rhombohedral Bi2Sb2S3Te3 [R3m], +1% biaxial strain in the (001) plane; r²SCAN+D3(BJ); directional harmonic mean hole mass ⟨1/m_h*⟩⁻¹ 0.493 m_e
cubic SrSnO3, +1% uniaxial strain along [111]; TPSS; directional harmonic mean hole mass ⟨1/m_h*⟩⁻¹ 1.000 m_e; E(ε) − E(0) 0.853 meV atom⁻¹; uniaxial stress (tension positive) 2.110 GPa
Zn3TeO6 [R3], -2.4% biaxial strain in the (0001) plane; GGA-PBEsol; directional harmonic mean hole mass ⟨1/m_h*⟩⁻¹ 1.924 m_e; half-trace of the in-plane stress tensor (compression negative) -8.534 GPa
Sr2ZrHfO6 [Pmm2]; GGA-PBEsol (remark: doubtful); directional harmonic mean hole mass ⟨1/m_h*⟩⁻¹ 1.509 m_e